{"formula": "Mn2FePt8", "sg": "C2/m", "xc": "DFT (r2SCAN)", "magnetic moment [Bohr magnetons per atom]": 0.40}
{"formula": "trigonal AcPdRuO₆", "sg": "P3̄1c", "xc": "DFT (r2SCAN)", "magnetic moment [Bohr magnetons per atom]": 0.00}
{"formula": "orthorhombic Y₆Rh₂Au", "sg": "Immm", "xc": "DFT (r2SCAN)", "magnetic moment [Bohr magnetons per atom]": 0.04}
{"formula": "K2LiPdF6", "sg": "I4/mmm", "xc": "DFT (r2SCAN)", "magnetic moment [Bohr magnetons per atom]": 0.00}
{"formula": "Sc5NbZn4", "sg": "P4/mmm", "xc": "DFT (r2SCAN)", "magnetic moment [Bohr magnetons per atom]": 0.00}
{"formula": "trigonal Cr₅Se₆", "sg": "P3̄1c", "xc": "DFT (r2SCAN)", "magnetic moment [Bohr magnetons per atom]": 1.64}
{"formula": "SrGaTeO6", "sg": "P-31c", "xc": "DFT (r2SCAN)", "magnetic moment [Bohr magnetons per atom]": 0.11}
{"formula": "monoclinic Fe₃PdSb₈", "sg": "P2/m", "xc": "DFT (r2SCAN)", "magnetic moment [Bohr magnetons per atom]": 0.00}